Q: What does PBEsol+DMFT at 600 K, paramagnetic give for LiMn3O4 (Immm, #71) (double counting: following, kelvin: 600)?
A: The paramagnet's gap by DMFT is 1.2 eV, the paramagnet's largest lasting local moment along one axis by DMFT is 4.8 μB and the largest instantaneous local moment along one axis by DMFT is 4.81 μB.

Task: estimate the PBEsol+DMFT at 600 K with a fixed double counting, paramagnetic result for TiVMn (Imma, #74) (double counting: fixed, kelvin: 600).
Answer: paramagnet's gap by DMFT 0.0 eV, mass enhancement by DMFT 1.3, electronic heat capacity coefficient γ by DMFT, per formula unit 6.5 mJ/(mol K²), paramagnet's largest lasting local moment along one axis by DMFT 0.3 μB and largest instantaneous local moment along one axis by DMFT 2.11 μB

Task: estimate the PBEsol+DMFT at 600 K with a fixed double counting, paramagnetic result for ScHfFe4 (F-43m) (double counting: fixed, kelvin: 600).
Answer: paramagnet's gap by DMFT 0.0 eV, mass enhancement by DMFT 2.1, electronic heat capacity coefficient γ by DMFT, per formula unit 37.7 mJ/(mol K²), paramagnet's largest lasting local moment along one axis by DMFT 0.9 μB and largest instantaneous local moment along one axis by DMFT 2.00 μB

Q: What does PBEsol+DMFT at 600 K with a fixed double counting, paramagnetic give for TiMnCoSn (R-3m, #166) (double counting: fixed, kelvin: 600)?
A: The paramagnet's gap by DMFT is 0.0 eV, the mass enhancement by DMFT is 1.5, the electronic heat capacity coefficient γ by DMFT, per formula unit is 4.0 mJ/(mol K²), the paramagnet's largest lasting local moment along one axis by DMFT is 0.3 μB and the largest instantaneous local moment along one axis by DMFT is 1.92 μB.

Q: What does PBEsol+DMFT at 600 K with a fixed double counting, paramagnetic give for TiNi4P2 (P4_2/mnm, #136) (double counting: fixed, kelvin: 600)?
A: The paramagnet's gap by DMFT is 0.0 eV, the mass enhancement by DMFT is 1.3, the electronic heat capacity coefficient γ by DMFT, per formula unit is 23.6 mJ/(mol K²), the paramagnet's largest lasting local moment along one axis by DMFT is 0.2 μB and the largest instantaneous local moment along one axis by DMFT is 1.64 μB.

Task: estimate the PBEsol+DMFT at 600 K with a fixed double counting, paramagnetic result for NiPdH2 (P4/mmm, #123) (double counting: fixed, kelvin: 600).
Answer: paramagnet's gap by DMFT 0.0 eV, mass enhancement by DMFT 1.6, electronic heat capacity coefficient γ by DMFT, per formula unit 4.4 mJ/(mol K²), paramagnet's largest lasting local moment along one axis by DMFT 0.1 μB and largest instantaneous local moment along one axis by DMFT 0.98 μB

Q: What does PBEsol+DMFT at 600 K with a fixed double counting, paramagnetic give for NiVS2 (P2/c, #13) (double counting: fixed, kelvin: 600)?
A: The paramagnet's gap by DMFT is 0.0 eV, the mass enhancement by DMFT is 2.9, the electronic heat capacity coefficient γ by DMFT, per formula unit is 34.7 mJ/(mol K²), the paramagnet's largest lasting local moment along one axis by DMFT is 1.7 μB and the largest instantaneous local moment along one axis by DMFT is 2.37 μB.

Task: estimate the PBEsol+DMFT at 600 K with a fixed double counting, paramagnetic result for Ti4O5 (I4/m) (double counting: fixed, kelvin: 600).
Answer: paramagnet's gap by DMFT 0.0 eV, mass enhancement by DMFT 1.4, electronic heat capacity coefficient γ by DMFT, per formula unit 12.3 mJ/(mol K²), paramagnet's largest lasting local moment along one axis by DMFT 0.2 μB and largest instantaneous local moment along one axis by DMFT 1.46 μB